formula; space group; case; functional; remark; result
hydroxylated monoclinic-phase HfO2 (001), bridging OH density 7.6 per nm²; -; ordered monolayer of the silanetriol C10H7F17O3Si (O-H* + R-Si(OH)3 → O-Si(OH)2R* + H2O, R = 1H,1H,2H,2H-perfluorodecyl), 3.79 molecules per nm², 1 per cell; rev-vdW-DF2; "this kind of calculation missed its lab check; such changes were mostly too negative; the silanes aren't cross-linked"; change in work function on coating (the step in the vacuum level, with no band bending) 1.22 eV
alpha-quartz SiO2; P3221; N on O's site next to N on O's site, in its lowest form at each charge; DD-r2SCAN; "the supercell may bias an open shell's anisotropy; depends on the cell's size; not checked against measurements"; "slope of the formation energy with tensile biaxial strain in the (001) plane (charge +1, Fermi level at the valence band top) 162 meV/%; slope of the formation energy with tensile strain under uniaxial stress along [100] (charge +1, Fermi level at the valence band top, minimum over orientations) -1 meV/%; slope of the formation energy with tensile strain under uniaxial stress along [100] (charge +1, Fermi level at the valence band top, maximum over orientations) 156 meV/%"
silicon (Si); -; H-Pd pair (H_i–Pd_Si), in its lowest form at each charge; DFT-HSE06; -; "relaxation volume (charge +1, Fermi level at the valence band top) 0.9 Å³; relaxation volume (charge +1, Fermi level at the conduction band bottom) -1.9 Å³; slope of the formation energy with tensile biaxial strain in the (001) plane (charge +1, Fermi level at the valence band top, minimum over orientations) -100 meV/%; slope of the formation energy with tensile biaxial strain in the (001) plane (charge +1, Fermi level at the valence band top, maximum over orientations) 39 meV/%; slope of the formation energy with tensile strain under uniaxial stress along [110] (charge +1, Fermi level at the valence band top, minimum over orientations) -135 meV/%; slope of the formation energy with tensile strain under uniaxial stress along [110] (charge +1, Fermi level at the valence band top, maximum over orientations) 41 meV/%"
(0001) surface of β-Si3N4 with 6.0 NH2 nm⁻² and 6.0 NH nm⁻²; -; "etch step (*N)2SiF2 + HF(g) + H2O(g) → (*N)SiF3 + *NH + H2O(g) (HF breaking the Si-N back bond, with H2O as the proton's relay; once the site has reacted with 1 HF; the site also has a dative bond to *NH2), 1.50 nm² cell"; HSE06-D3(BJ)//r2SCAN+rVV10; "not checked against measurements; a proton is already shared or passed in the adsorbed state"; co-adsorption energy of both molecules before reaction (negative if bound) -1.26 eV
a bilayer of α-In2Se3-type In2S3 (fourfold side down) on α-In2Se3-type In2S3 (fourfold side up) sliding from AcBbA BcCaB to AcBbA CaAbC stacking; -; at +2% biaxial strain, sites lettered from the bottom, anions in capitals; DFT (LDA); "not checked against measurements; a layer's own planes slip at some shifts, so it may keep its form only by symmetry; a change to the β form may be easier than sliding"; "sliding barrier 25.14 meV per unit cell; sliding barrier per area 1.907 meV/Å²"
TaF5* on Al-terminated Al3Ta(110) precovered by C2H5* at 2.9 nm⁻²; -; 1.4 nm² cell; rev-vdW-DF2; this method missed its lab check on clean surfaces; "adsorption energy (negative if bound) -2.11 eV; change in adsorption energy from the clean surface (positive if weaker) 0.10 eV"
the reaction Al(CH3)3* → Al(CH3)2* + CH3* on Al/Ir-terminated IrAl(110) precovered with 7.8 CH3 per nm²; -; 1.02 nm² cell; rev-vdW-DF2; "this method missed its lab check on clean surfaces' barriers; the surface itself rearranges; the layer rearranges into a higher form than its reference, and a lower one may exist; the clean surface was searched harder than the layer; getting through the layer probably has a higher barrier; no saddle was found on the path; it binds differently on the clean surface; the clean surface's value is doubtful"; energy of the proposed path's top less that on the clean surface, both relative to the gas 3.04 eV
the reaction HCOOH* → CHOH* + O* on Ru(0001) precovered with 1.9 chd per nm²; -; 1.59 nm² cell, chd: 1,3-cyclohexadiene; rev-vdW-DF2; this method missed its lab check on clean surfaces' barriers; activation barrier from the adsorbed reactant 0.66 eV